Computed values

C16H16N4OS (space group P-1)
functional: r²SCAN with spin–orbit coupling
valence-band spin splitting: 0.00 meV
spin-splitting coefficient αVB: 0.00 eV Å
CB spin splitting: 0.00 meV
spin-splitting coefficient α for conduction electrons: 0.00 eV Å

C9H21CuIN3 (space group P-1)
functional: r²SCAN+rVV10
mean Bader effective charge QB of N: -1.24 e
mean Bader effective charge QB of H: 0.04 e
mean Bader effective charge QB of Cu: 0.45 e
mean Bader effective charge QB of C: 0.33 e
mean Bader effective charge QB of I: -0.48 e